YVO4 [I4_1/amd, No. 141] by r2SCAN+U => volumetric mass density 4.24 g/cm3, decomposition energy (negative if stable) -196 meV atom⁻¹; vs observed: density = 4.22 g/cm³ (298 K)